Compound; Symmetry; Functional; Remark; Adsorption energy of O less that of CO by RPBE [eV]
Mg6Ni16P7; #225; RPBE; +0.88 eV on another face; 0.63